Calculated properties

Formula & Symmetry & Case & Method & Remark & Result \\
\hline
LaMoO$_3$ & Pnma & temperature: 300, grain: 20 & r²SCAN+U & without scattering by spins & maximum directional κ$_L$ at 300 K from the r2SCAN+U phonon Boltzmann transport equation 5.44 W m-1 K-1; orientation-averaged κ$_{ph}$ at 300 K with all elements monoisotopic (Boltzmann transport, r2SCAN with a Hubbard U correction) 5.33 W m-1 K-1; κ$_L$ along a at 300 K (BTE, r2SCAN+U) 5.32 W m-1 K-1; b-axis κ$_L$ at 300 K from the phonon BTE with r2SCAN+U 5.08 W m-1 K-1; κ$_L$ along c at 300 K (r2SCAN+U, phonon BTE) 5.44 W m-1 K-1 \\
Na2SO3 & P-3 & - & r²SCAN+U+rVV10 & - & maximum directional κ$_L$ at 300 K from the r2SCAN+U phonon Boltzmann transport equation 1.47 W m-1 K-1 \\
ZrV$_2$O$_4$ & Cmmm & temperature: 300 & r²SCAN+U & without scattering by spins & maximum directional κ$_L$ at 300 K from the r2SCAN+U phonon Boltzmann transport equation 27.15 W m-1 K-1; orientation-averaged κ$_{ph}$ at 300 K with all elements monoisotopic (Boltzmann transport, r2SCAN with a Hubbard U correction) 16.17 W m-1 K-1; κ$_L$ along a at 300 K (BTE, r2SCAN+U) 10.27 W m-1 K-1; b-axis κ$_L$ at 300 K from the phonon BTE with r2SCAN+U 10.42 W m-1 K-1; κ$_L$ along c at 300 K (r2SCAN+U, phonon BTE) 27.15 W m-1 K-1 \\
Nd$_2$MnPdO$_6$ & P2$_1$/c & temperature: 300 & r²SCAN+U & without scattering by spins & maximum directional κ$_L$ at 300 K from the r2SCAN+U phonon Boltzmann transport equation 5.11 W m-1 K-1; orientation-averaged κ$_{ph}$ at 300 K with all elements monoisotopic (Boltzmann transport, r2SCAN with a Hubbard U correction) 4.83 W m-1 K-1; κ$_L$ along a at 300 K (BTE, r2SCAN+U) 4.76 W m-1 K-1; b-axis κ$_L$ at 300 K from the phonon BTE with r2SCAN+U 4.54 W m-1 K-1; κ$_L$ along c at 300 K (r2SCAN+U, phonon BTE) 5.06 W m-1 K-1 \\
Rb$_2$NaVOF$_5$ & I4mm & temperature: 300 & r²SCAN+U & without scattering by spins & maximum directional κ$_L$ at 300 K from the r2SCAN+U phonon Boltzmann transport equation 1.94 W m-1 K-1; orientation-averaged κ$_{ph}$ at 300 K with all elements monoisotopic (Boltzmann transport, r2SCAN with a Hubbard U correction) 1.93 W m-1 K-1; κ$_L$ along a at 300 K (BTE, r2SCAN+U) 1.94 W m-1 K-1; b-axis κ$_L$ at 300 K from the phonon BTE with r2SCAN+U 1.94 W m-1 K-1; κ$_L$ along c at 300 K (r2SCAN+U, phonon BTE) 1.91 W m-1 K-1 \\
orthorhombic CrVO4 & Cmcm & temperature: 300 & r²SCAN+U & without scattering by spins & maximum directional κ$_L$ at 300 K from the r2SCAN+U phonon Boltzmann transport equation 29.46 W m-1 K-1; orientation-averaged κ$_{ph}$ at 300 K with all elements monoisotopic (Boltzmann transport, r2SCAN with a Hubbard U correction) 28.47 W m-1 K-1; κ$_L$ along a at 300 K (BTE, r2SCAN+U) 29.46 W m-1 K-1; b-axis κ$_L$ at 300 K from the phonon BTE with r2SCAN+U 26.47 W m-1 K-1; κ$_L$ along c at 300 K (r2SCAN+U, phonon BTE) 29.04 W m-1 K-1 \\
Sc2TiO5 & Cmc21 & - & r²SCAN+U+rVV10 & - & maximum directional κ$_L$ at 300 K from the r2SCAN+U phonon Boltzmann transport equation 10.05 W m-1 K-1; relative increase in lattice thermal conductivity κ$_{lat}$ without isotope scattering at 300 K, from r2SCAN+U with van der Waals corrections 0.15 % \\
Ga2VO4 & P4122 & temperature: 300 & r²SCAN+U & without scattering by spins & maximum directional κ$_L$ at 300 K from the r2SCAN+U phonon Boltzmann transport equation 27.14 W m-1 K-1; orientation-averaged κ$_{ph}$ at 300 K with all elements monoisotopic (Boltzmann transport, r2SCAN with a Hubbard U correction) 26.93 W m-1 K-1; κ$_L$ along a at 300 K (BTE, r2SCAN+U) 26.47 W m-1 K-1; b-axis κ$_L$ at 300 K from the phonon BTE with r2SCAN+U 26.47 W m-1 K-1; κ$_L$ along c at 300 K (r2SCAN+U, phonon BTE) 27.14 W m-1 K-1 \\
CaCoF$_6$ & R-3 & temperature: 300, grain: 20 & r²SCAN+U & without scattering by spins & maximum directional κ$_L$ at 300 K from the r2SCAN+U phonon Boltzmann transport equation 2.36 W m-1 K-1; orientation-averaged κ$_{ph}$ at 300 K with all elements monoisotopic (Boltzmann transport, r2SCAN with a Hubbard U correction) 1.82 W m-1 K-1; κ$_L$ along a at 300 K (BTE, r2SCAN+U) 1.55 W m-1 K-1; b-axis κ$_L$ at 300 K from the phonon BTE with r2SCAN+U 1.55 W m-1 K-1; κ$_L$ along c at 300 K (r2SCAN+U, phonon BTE) 2.36 W m-1 K-1 \\
GaVO$_4$ & Cmcm & temperature: 300 & r²SCAN+U & - & maximum directional κ$_L$ at 300 K from the r2SCAN+U phonon Boltzmann transport equation 15.44 W m-1 K-1; orientation-averaged κ$_{ph}$ at 300 K with all elements monoisotopic (Boltzmann transport, r2SCAN with a Hubbard U correction) 12.86 W m-1 K-1; four-phonon contribution to the total scattering rate of heat-carrying phonons at 300 K (BTE, r2SCAN+U) 3.5 %; phonon mean free path at 50% cumulative lattice thermal conductivity at 300 K (BTE, r2SCAN+U) 56.0 nm; κ$_L$ along a at 300 K (BTE, r2SCAN+U) 15.44 W m-1 K-1; b-axis κ$_L$ at 300 K from the phonon BTE with r2SCAN+U 11.98 W m-1 K-1 \\
SnV$_6$O$_{12}$ & P-1 & temperature: 300 & r²SCAN+U & without scattering by spins & maximum directional κ$_L$ at 300 K from the r2SCAN+U phonon Boltzmann transport equation 5.17 W m-1 K-1; orientation-averaged κ$_{ph}$ at 300 K with all elements monoisotopic (Boltzmann transport, r2SCAN with a Hubbard U correction) 4.71 W m-1 K-1; κ$_L$ along a at 300 K (BTE, r2SCAN+U) 4.51 W m-1 K-1; b-axis κ$_L$ at 300 K from the phonon BTE with r2SCAN+U 5.04 W m-1 K-1; κ$_L$ along c at 300 K (r2SCAN+U, phonon BTE) 4.36 W m-1 K-1 \\
Ag2CuGeO4 & C2/m & temperature: 300 & r²SCAN+U & without scattering by spins & maximum directional κ$_L$ at 300 K from the r2SCAN+U phonon Boltzmann transport equation 20.00 W m-1 K-1; orientation-averaged κ$_{ph}$ at 300 K with all elements monoisotopic (Boltzmann transport, r2SCAN with a Hubbard U correction) 14.98 W m-1 K-1; κ$_L$ along a at 300 K (BTE, r2SCAN+U) 16.32 W m-1 K-1; b-axis κ$_L$ at 300 K from the phonon BTE with r2SCAN+U 20.00 W m-1 K-1; κ$_L$ along c at 300 K (r2SCAN+U, phonon BTE) 7.24 W m-1 K-1 \\
Al$_2$VO$_5$ & C2/c & temperature: 300 & r²SCAN+U & without scattering by spins & maximum directional κ$_L$ at 300 K from the r2SCAN+U phonon Boltzmann transport equation 16.54 W m-1 K-1; orientation-averaged κ$_{ph}$ at 300 K with all elements monoisotopic (Boltzmann transport, r2SCAN with a Hubbard U correction) 14.87 W m-1 K-1; κ$_L$ along a at 300 K (BTE, r2SCAN+U) 13.74 W m-1 K-1; b-axis κ$_L$ at 300 K from the phonon BTE with r2SCAN+U 14.40 W m-1 K-1; κ$_L$ along c at 300 K (r2SCAN+U, phonon BTE) 15.75 W m-1 K-1 \\
NiGeTeO$_6$ & P312 & temperature: 300 & r²SCAN+U & without scattering by spins & maximum directional κ$_L$ at 300 K from the r2SCAN+U phonon Boltzmann transport equation 16.20 W m-1 K-1; orientation-averaged κ$_{ph}$ at 300 K with all elements monoisotopic (Boltzmann transport, r2SCAN with a Hubbard U correction) 14.74 W m-1 K-1; κ$_L$ along a at 300 K (BTE, r2SCAN+U) 16.20 W m-1 K-1; b-axis κ$_L$ at 300 K from the phonon BTE with r2SCAN+U 16.20 W m-1 K-1; κ$_L$ along c at 300 K (r2SCAN+U, phonon BTE) 10.82 W m-1 K-1 \\
La$_2$CoO$_4$ & P4$_2$/ncm & temperature: 300 & r²SCAN+U & without scattering by spins & maximum directional κ$_L$ at 300 K from the r2SCAN+U phonon Boltzmann transport equation 2.52 W m-1 K-1; orientation-averaged κ$_{ph}$ at 300 K with all elements monoisotopic (Boltzmann transport, r2SCAN with a Hubbard U correction) 2.52 W m-1 K-1; κ$_L$ along a at 300 K (BTE, r2SCAN+U) 2.51 W m-1 K-1; b-axis κ$_L$ at 300 K from the phonon BTE with r2SCAN+U 2.51 W m-1 K-1; κ$_L$ along c at 300 K (r2SCAN+U, phonon BTE) 2.52 W m-1 K-1 \\
Mg2VO3 & I4/mmm & temperature: 300 & r²SCAN+U & without scattering by spins & maximum directional κ$_L$ at 300 K from the r2SCAN+U phonon Boltzmann transport equation 40.54 W m-1 K-1; orientation-averaged κ$_{ph}$ at 300 K with all elements monoisotopic (Boltzmann transport, r2SCAN with a Hubbard U correction) 36.27 W m-1 K-1; κ$_L$ along a at 300 K (BTE, r2SCAN+U) 40.54 W m-1 K-1; b-axis κ$_L$ at 300 K from the phonon BTE with r2SCAN+U 40.54 W m-1 K-1; κ$_L$ along c at 300 K (r2SCAN+U, phonon BTE) 23.11 W m-1 K-1 \\
BiO$_2$ & C2/c & - & r²SCAN+U+rVV10 & - & maximum directional κ$_L$ at 300 K from the r2SCAN+U phonon Boltzmann transport equation 6.58 W m-1 K-1; relative increase in lattice thermal conductivity κ$_{lat}$ without isotope scattering at 300 K, from r2SCAN+U with van der Waals corrections 0.00 % \\
MgV$_2$O$_4$ & I4$_1$/a & temperature: 300 & r²SCAN+U & without scattering by spins & maximum directional κ$_L$ at 300 K from the r2SCAN+U phonon Boltzmann transport equation 33.25 W m-1 K-1; orientation-averaged κ$_{ph}$ at 300 K with all elements monoisotopic (Boltzmann transport, r2SCAN with a Hubbard U correction) 33.44 W m-1 K-1; κ$_L$ along a at 300 K (BTE, r2SCAN+U) 33.25 W m-1 K-1; b-axis κ$_L$ at 300 K from the phonon BTE with r2SCAN+U 33.25 W m-1 K-1; κ$_L$ along c at 300 K (r2SCAN+U, phonon BTE) 33.20 W m-1 K-1 \\
CaLa$_4$Mo$_2$O$_{12}$ & C2/m & temperature: 300 & r²SCAN+U & - & maximum directional κ$_L$ at 300 K from the r2SCAN+U phonon Boltzmann transport equation 6.32 W m-1 K-1; orientation-averaged κ$_{ph}$ at 300 K with all elements monoisotopic (Boltzmann transport, r2SCAN with a Hubbard U correction) 5.15 W m-1 K-1; four-phonon contribution to the total scattering rate of heat-carrying phonons at 300 K (BTE, r2SCAN+U) 3.9 %; phonon mean free path at 50% cumulative lattice thermal conductivity at 300 K (BTE, r2SCAN+U) 45.0 nm; κ$_L$ along a at 300 K (BTE, r2SCAN+U) 4.61 W m-1 K-1; b-axis κ$_L$ at 300 K from the phonon BTE with r2SCAN+U 6.32 W m-1 K-1 \\
Ca$_2$TaMoO$_6$ & P2$_1$/c & temperature: 300 & r²SCAN+U & without scattering by spins & maximum directional κ$_L$ at 300 K from the r2SCAN+U phonon Boltzmann transport equation 6.56 W m-1 K-1; orientation-averaged κ$_{ph}$ at 300 K with all elements monoisotopic (Boltzmann transport, r2SCAN with a Hubbard U correction) 6.34 W m-1 K-1; κ$_L$ along a at 300 K (BTE, r2SCAN+U) 6.27 W m-1 K-1; b-axis κ$_L$ at 300 K from the phonon BTE with r2SCAN+U 6.12 W m-1 K-1; κ$_L$ along c at 300 K (r2SCAN+U, phonon BTE) 6.56 W m-1 K-1 \\
Ti$_2$GeO$_6$ & P4$_2$/mnm & temperature: 300 & r²SCAN+U+rVV10 & - & maximum directional κ$_L$ at 300 K from the r2SCAN+U phonon Boltzmann transport equation 11.03 W m-1 K-1; orientation-averaged κ$_{ph}$ at 300 K with all elements monoisotopic (Boltzmann transport, r2SCAN with a Hubbard U correction) 10.05 W m-1 K-1; four-phonon contribution to the total scattering rate of heat-carrying phonons at 300 K (BTE, r2SCAN+U) 9.7 %; phonon mean free path at 50% cumulative lattice thermal conductivity at 300 K (BTE, r2SCAN+U) 23.0 nm; κ$_L$ along a at 300 K (BTE, r2SCAN+U) 9.34 W m-1 K-1; b-axis κ$_L$ at 300 K from the phonon BTE with r2SCAN+U 9.34 W m-1 K-1 \\
Bi$_2$NiO$_6$ & P312 & temperature: 300, grain: 20 & r²SCAN+U & - & maximum directional κ$_L$ at 300 K from the r2SCAN+U phonon Boltzmann transport equation 4.96 W m-1 K-1; orientation-averaged κ$_{ph}$ at 300 K with all elements monoisotopic (Boltzmann transport, r2SCAN with a Hubbard U correction) 4.26 W m-1 K-1; four-phonon contribution to the total scattering rate of heat-carrying phonons at 300 K (BTE, r2SCAN+U) 10.4 %; phonon mean free path at 50% cumulative lattice thermal conductivity at 300 K (BTE, r2SCAN+U) 16.5 nm; κ$_L$ along a at 300 K (BTE, r2SCAN+U) 3.89 W m-1 K-1; b-axis κ$_L$ at 300 K from the phonon BTE with r2SCAN+U 3.89 W m-1 K-1 \\
Mg2MnF6 & P42/mnm & temperature: 300 & r²SCAN+U & without scattering by spins & maximum directional κ$_L$ at 300 K from the r2SCAN+U phonon Boltzmann transport equation 10.06 W m-1 K-1; orientation-averaged κ$_{ph}$ at 300 K with all elements monoisotopic (Boltzmann transport, r2SCAN with a Hubbard U correction) 9.04 W m-1 K-1; κ$_L$ along a at 300 K (BTE, r2SCAN+U) 8.41 W m-1 K-1; b-axis κ$_L$ at 300 K from the phonon BTE with r2SCAN+U 8.41 W m-1 K-1; κ$_L$ along c at 300 K (r2SCAN+U, phonon BTE) 10.06 W m-1 K-1 \\
MnVO4 & Cmcm & temperature: 300 & r²SCAN+U & without scattering by spins & maximum directional κ$_L$ at 300 K from the r2SCAN+U phonon Boltzmann transport equation 7.11 W m-1 K-1; orientation-averaged κ$_{ph}$ at 300 K with all elements monoisotopic (Boltzmann transport, r2SCAN with a Hubbard U correction) 6.45 W m-1 K-1; κ$_L$ along a at 300 K (BTE, r2SCAN+U) 7.11 W m-1 K-1; b-axis κ$_L$ at 300 K from the phonon BTE with r2SCAN+U 5.18 W m-1 K-1; κ$_L$ along c at 300 K (r2SCAN+U, phonon BTE) 7.03 W m-1 K-1 \\
TiGe2O6 & P42/mnm & temperature: 300 & r²SCAN+U+rVV10 & - & maximum directional κ$_L$ at 300 K from the r2SCAN+U phonon Boltzmann transport equation 24.85 W m-1 K-1; orientation-averaged κ$_{ph}$ at 300 K with all elements monoisotopic (Boltzmann transport, r2SCAN with a Hubbard U correction) 21.91 W m-1 K-1; four-phonon contribution to the total scattering rate of heat-carrying phonons at 300 K (BTE, r2SCAN+U) 3.2 %; phonon mean free path at 50% cumulative lattice thermal conductivity at 300 K (BTE, r2SCAN+U) 59.8 nm; κ$_L$ along a at 300 K (BTE, r2SCAN+U) 19.43 W m-1 K-1; b-axis κ$_L$ at 300 K from the phonon BTE with r2SCAN+U 19.43 W m-1 K-1 \\
Ca$_2$Mn$_3$O$_8$ & C2/m & temperature: 300 & r²SCAN+U & without scattering by spins & maximum directional κ$_L$ at 300 K from the r2SCAN+U phonon Boltzmann transport equation 21.18 W m-1 K-1; orientation-averaged κ$_{ph}$ at 300 K with all elements monoisotopic (Boltzmann transport, r2SCAN with a Hubbard U correction) 17.59 W m-1 K-1; κ$_L$ along a at 300 K (BTE, r2SCAN+U) 13.18 W m-1 K-1; b-axis κ$_L$ at 300 K from the phonon BTE with r2SCAN+U 18.69 W m-1 K-1; κ$_L$ along c at 300 K (r2SCAN+U, phonon BTE) 21.15 W m-1 K-1 \\
Bi2FeGaO6 & R3 & temperature: 300 & r²SCAN+U & without scattering by spins & maximum directional κ$_L$ at 300 K from the r2SCAN+U phonon Boltzmann transport equation 3.60 W m-1 K-1; orientation-averaged κ$_{ph}$ at 300 K with all elements monoisotopic (Boltzmann transport, r2SCAN with a Hubbard U correction) 3.53 W m-1 K-1; κ$_L$ along a at 300 K (BTE, r2SCAN+U) 3.60 W m-1 K-1; b-axis κ$_L$ at 300 K from the phonon BTE with r2SCAN+U 3.60 W m-1 K-1; κ$_L$ along c at 300 K (r2SCAN+U, phonon BTE) 3.38 W m-1 K-1 \\
FeSbO4 & Cmmm & temperature: 300 & r²SCAN+U & without scattering by spins & maximum directional κ$_L$ at 300 K from the r2SCAN+U phonon Boltzmann transport equation 42.32 W m-1 K-1; orientation-averaged κ$_{ph}$ at 300 K with all elements monoisotopic (Boltzmann transport, r2SCAN with a Hubbard U correction) 29.65 W m-1 K-1; κ$_L$ along a at 300 K (BTE, r2SCAN+U) 27.38 W m-1 K-1; b-axis κ$_L$ at 300 K from the phonon BTE with r2SCAN+U 18.61 W m-1 K-1; κ$_L$ along c at 300 K (r2SCAN+U, phonon BTE) 42.32 W m-1 K-1 \\
CaCrF$_5$ & C2/c & temperature: 300 & r²SCAN+U & without scattering by spins & maximum directional κ$_L$ at 300 K from the r2SCAN+U phonon Boltzmann transport equation 3.50 W m-1 K-1; orientation-averaged κ$_{ph}$ at 300 K with all elements monoisotopic (Boltzmann transport, r2SCAN with a Hubbard U correction) 2.83 W m-1 K-1; κ$_L$ along a at 300 K (BTE, r2SCAN+U) 3.47 W m-1 K-1; b-axis κ$_L$ at 300 K from the phonon BTE with r2SCAN+U 1.88 W m-1 K-1; κ$_L$ along c at 300 K (r2SCAN+U, phonon BTE) 3.11 W m-1 K-1 \\
ZnCoFe$_4$O$_8$ & R3m & temperature: 300, grain: 50 & r²SCAN+U & without scattering by spins & maximum directional κ$_L$ at 300 K from the r2SCAN+U phonon Boltzmann transport equation 16.33 W m-1 K-1; orientation-averaged κ$_{ph}$ at 300 K with all elements monoisotopic (Boltzmann transport, r2SCAN with a Hubbard U correction) 16.34 W m-1 K-1; κ$_L$ along a at 300 K (BTE, r2SCAN+U) 16.33 W m-1 K-1; b-axis κ$_L$ at 300 K from the phonon BTE with r2SCAN+U 16.33 W m-1 K-1; κ$_L$ along c at 300 K (r2SCAN+U, phonon BTE) 16.02 W m-1 K-1 \\